Simulation summary

Q: What does HSE06 on r2SCAN geometries give for an In atom (bonded to 6 O; 3.96 Å from the defect) at an O vacancy (charge +2; the missing O was bonded to 2 Ga and 2 Zn; nearest metals Ga at 2.1 Å, Zn at 2.2 Å, Zn at 2.3 Å, Ga at 2.3 Å and In at 3.4 Å) in melt-quenched amorphous InGaZnO4 (quench rate 3 K/ps) (remark: such values missed their lab check, which had only other elements; a learned potential made the glass; the sign means little, as η is near 1)?
A: The quadrupole coupling constant C_Q of ¹¹⁵In is 172 MHz.

Task: estimate the HSE06 on r2SCAN geometries result for an In atom (bonded to 6 O at 2.08 to 2.25 Å) in amorphous mixed oxide of indium, gallium and zinc in the atomic proportions 1:4:1 (undefected host, quenched structure no. 2) (remark: such values missed their lab check, which had only other elements; a learned potential made the glass).
Answer: quadrupole coupling constant C_Q of ¹¹⁵In 163 MHz

Task: estimate the HSE06 on r2SCAN geometries result for an In atom (bonded to 5 O; 3.21 Å from the defect) at interstitial H (charge -1; as a hydroxyl; nearest metals In at 2.6 Å, In at 2.6 Å, In at 3.2 Å, Ga at 3.3 Å and Zn at 3.7 Å) in amorphous mixed oxide of indium, gallium and zinc in the atomic proportions 3:1:1 (remark: such values missed their lab check, which had only other elements; a learned potential made the glass; metals trap two of the electrons, and in HSE06 such forms are almost never as stable as charge +1).
Answer: quadrupole coupling constant C_Q of ¹¹⁵In 348 MHz

Task: estimate the LAK on r2SCAN geometries result for an In atom (bonded to 6 O; 3.85 Å from the defect) at an O vacancy holding one H (charge -1; as H on metal; the missing O was bonded to 4 In; nearest metals Ga at 1.6 Å, In at 2.2 Å, In at 2.3 Å, In at 2.6 Å and In at 3.7 Å) in indium gallium oxide (amorphous, 3 In per 1 Ga) (remark: such values missed their lab check, which had only other elements; a learned potential made the glass; it may ionize in a larger cell; metals trap two of the electrons, and in HSE06 such forms are almost never as stable as charge +1).
Answer: quadrupole coupling constant C_Q of ¹¹⁵In -209 MHz

Task: estimate the HSE06 on r2SCAN geometries result for an In atom (with a share of the trapped electrons; neighbours O at 2.16, 2.27, 2.35 and 2.45 Å; nearest metal In at 2.91 Å; 2.9 Å from the defect) at interstitial H (charge -1; as a hydroxyl; nearest metals Zn at 2.4 Å, Ga at 2.9 Å, In at 2.9 Å, In at 2.9 Å and In at 3.0 Å) in amorphous mixed oxide of indium, gallium and zinc in the atomic proportions 2:1:1 (remark: such values missed their lab check, which had only other elements; a learned potential made the glass; it may ionize in a larger cell; metals trap two of the electrons, and in HSE06 such forms are almost never as stable as charge +1).
Answer: quadrupole coupling constant C_Q of ¹¹⁵In -318 MHz and EFG asymmetry parameter η 0.33

Task: estimate the HSE06 on r2SCAN geometries result for an In atom (bonded to 5 O and 1 H; to 5 O without the defect; 2.13 Å from the defect) at an O vacancy holding two H (charge +2; as one H on metal and a hydroxyl; the missing O was bonded to 4 In; nearest metals In at 2.1 Å, In at 2.2 Å, In at 2.3 Å, In at 2.3 Å and In at 3.4 Å) in amorphous mixed oxide of indium, gallium and zinc in the atomic proportions 10:1:1 (remark: such values missed their lab check, which had only other elements; a learned potential made the glass).
Answer: quadrupole coupling constant C_Q of ¹¹⁵In 268 MHz

Task: estimate the r2SCAN result for an In atom (bonded to 5 O and 1 H; to 5 O without the defect; 2.27 Å from the defect) at interstitial H (charge -1; as H on metal; nearest metals In at 1.8 Å, Zn at 1.9 Å, In at 2.3 Å, Ga at 2.5 Å and Zn at 3.4 Å) in amorphous In-Ga-Zn oxide (In:Ga:Zn = 5:1:3) (remark: such values missed their lab check, which had only other elements; a learned potential made the glass; usually not the lowest form at this charge).
Answer: quadrupole coupling constant C_Q of ¹¹⁵In -126 MHz and EFG asymmetry parameter η 0.60

Q: What does HSE06 on r2SCAN geometries give for an In atom (bonded to 5 O at 2.03 to 2.29 Å) in glassy In2O3 (undefected host, quenched structure no. 3) (remark: such values missed their lab check, which had only other elements; a learned potential made the glass)?
A: The quadrupole coupling constant C_Q of ¹¹⁵In is 215 MHz.

Q: What does LAK on r2SCAN geometries give for an In atom (bonded to 5 O; 3.55 Å from the defect) at interstitial H (charge -1; as H on metal; nearest metals Zn at 1.8 Å, In at 1.9 Å, Zn at 2.4 Å, In at 3.3 Å and Zn at 3.4 Å) in amorphous mixed oxide of indium, gallium and zinc in the atomic proportions 2:1:2 (remark: such values missed their lab check, which had only other elements; a learned potential made the glass; usually not the lowest form at this charge)?
A: The quadrupole coupling constant C_Q of ¹¹⁵In is 205 MHz.

Task: estimate the HSE06 on r2SCAN geometries result for an In atom (bonded to 5 O and 1 H; to 6 O without the defect; 2.32 Å from the defect) at an O vacancy holding two H (charge +2; as one H on metal and a hydroxyl; the missing O was bonded to 4 In; nearest metals In at 2.0 Å, In at 2.2 Å, In at 2.3 Å, In at 2.5 Å and Ga at 3.5 Å) in amorphous mixed oxide of indium, gallium and zinc in the atomic proportions 3:1:2 (remark: such values missed their lab check, which had only other elements; a learned potential made the glass; includes a lasting rearrangement of the glass).
Answer: quadrupole coupling constant C_Q of ¹¹⁵In -131 MHz

Task: estimate the LAK on r2SCAN geometries result for an In atom (bonded to 6 O; 3.77 Å from the defect) at an O vacancy holding one H (charge -1; as H on metal; the missing O was bonded to 2 In, 1 Ga and 1 Zn; nearest metals Zn at 1.8 Å, In at 1.8 Å, Zn at 2.5 Å, In at 2.7 Å and In at 3.5 Å) in amorphous mixed oxide of indium, gallium and zinc in the atomic proportions 4:1:1 (remark: such values missed their lab check, which had only other elements; a learned potential made the glass; it may ionize in a larger cell; metals trap two of the electrons, and in HSE06 such forms are almost never as stable as charge +1).
Answer: quadrupole coupling constant C_Q of ¹¹⁵In -165 MHz

Task: estimate the HSE06 on r2SCAN geometries result for an In atom (bonded to 6 O at 2.09 to 2.26 Å) in indium zinc oxide (amorphous, 1 In per 1 Zn) (undefected host, quenched structure no. 2) (remark: such values missed their lab check, which had only other elements; a learned potential made the glass).
Answer: quadrupole coupling constant C_Q of ¹¹⁵In 147 MHz

Q: What does r2SCAN give for an In atom (bonded to 5 O; to 4 O without the defect; 3.22 Å from the defect) at interstitial H (charge +1; as a hydroxyl; nearest metals Ga at 2.4 Å, In at 2.5 Å, Ga at 2.7 Å, Ga at 2.8 Å and In at 3.2 Å) in amorphous mixed oxide of indium, gallium and zinc in the atomic proportions 2:2:1 (remark: such values missed their lab check, which had only other elements; a learned potential made the glass)?
A: The quadrupole coupling constant C_Q of ¹¹⁵In is -287 MHz and the EFG asymmetry parameter η is 0.31.

Q: What does HSE06 on r2SCAN geometries give for an In atom (bonded to 6 O; 3.69 Å from the defect) at an O vacancy (charge 0; the missing O was bonded to 1 In, 1 Ga and 2 Zn; nearest metals In at 1.5 Å, Zn at 2.2 Å, Zn at 2.3 Å, Ga at 2.7 Å and Zn at 3.5 Å) in amorphous mixed oxide of indium, gallium and zinc in the atomic proportions 1:1:2 (remark: such values missed their lab check, which had only other elements; a learned potential made the glass)?
A: The quadrupole coupling constant C_Q of ¹¹⁵In is 247 MHz.

Task: estimate the HSE06 on r2SCAN geometries result for an In atom (bonded to 6 O; 2.69 Å from the defect) at an O vacancy holding two H (charge +2; as one H on metal and a hydroxyl; the missing O was bonded to 3 In; nearest metals In at 2.1 Å, In at 2.5 Å, Zn at 2.8 Å, In at 2.9 Å and Zn at 3.4 Å) in amorphous mixed oxide of indium, gallium and zinc in the atomic proportions 4:2:3 (remark: such values missed their lab check, which had only other elements; a learned potential made the glass).
Answer: quadrupole coupling constant C_Q of ¹¹⁵In 228 MHz

Q: What does LAK on r2SCAN geometries give for an In atom (bonded to 5 O; 2.81 Å from the defect) at an O vacancy holding one H (charge -1; as H on metal; the missing O was bonded to 3 In; nearest metals In at 1.9 Å, In at 2.0 Å, In at 2.4 Å, In at 2.7 Å and Zn at 4.0 Å) in indium zinc oxide (amorphous, 5 In per 1 Zn) (remark: such values missed their lab check, which had only other elements; a learned potential made the glass; the structure isn't a minimum in HSE06; it may ionize in a larger cell; metals trap two of the electrons, and in HSE06 such forms are almost never as stable as charge +1)?
A: The quadrupole coupling constant C_Q of ¹¹⁵In is 236 MHz.